DFT results

With rev-vdW-DF2//r2SCAN+rVV10, we obtain for the reaction MoO2Cl2 → MoO2Cl2* (between the inhibitors) at a full inhibitor layer of trimethoxy(propyl)silane (bound by Si(nPr)(OMe)3 → SiC6H15O3* + ½ H2; 1.9 per nm²) on bare Ru(0001) (1.57 nm² cell) (remark: not checked against measurements; the inhibitors move aside, over an unknown barrier) a final-state energy with products adsorbed, relative to reactants at infinite separation of -1.52 eV. Calculations on the reaction Ir(cod)* + O* → Ir(cyclo[CCH2CH2CHCHCH2CH2CH])* + OH* on Ir(211) (cod: 1,5-cyclooctadiene) with r2SCAN+rVV10//rev-vdW-DF2 (remark: this method puts whole depositions too far uphill) yield a reaction energy with each species adsorbed separately of -0.44 eV. With r2SCAN+rVV10//rev-vdW-DF2, we obtain for SiHBr$_3$(a) → SiBr$_3$(a) + H(a) on the Mo(110) facet (remark: not checked against measurements) a reaction energy with each species adsorbed separately of -1.34 eV. Calculations on the reaction O-H* + RuCpEt(CO)2 → O-Ru(C5H5)(CO)2* + C2H6 (RuCpEt(CO)2 = dicarbonyl(cyclopentadienyl)(ethyl)ruthenium) on a-SiO$_2$ (4.1 OH/nm²) (1.45 nm² supercell) with rev-vdW-DF2//r2SCAN+rVV10 (remark: not checked against measurements; one patch of a glass that a learned potential made; the slab has a lower form) yield a final-state energy with products adsorbed, relative to reactants at infinite separation of -1.27 eV, a net reaction energy with reactants and products at infinite separation of -1.12 eV and a reaction energy for desorption of the gaseous product of 0.16 eV.